We ran r2SCAN+rVV10 on the band of the rock of CH3 bonded to N (mixed with the antisymmetric deformation of CH3 bonded to N; the 2nd highest in wavenumber of 4 such; one mode per cell) at the reacting site after the step O-SiMe3* + SiH(NMe2)3 → O-SiH(NMe2)2* + SiMe3(NMe2) (earlier: SiMe3(NMe2) binds at O-H and loses NMe2 as HNMe2) on hydroxylated α-cristobalite SiO2(101) (single silanols, 4.9 OH/nm²) (cell area 1.6 nm²) (remark: not checked against measurements; the product may have lower forms) and found that its IR intensity per cell from the dynamic dipole normal to the surface is 12 km/mol.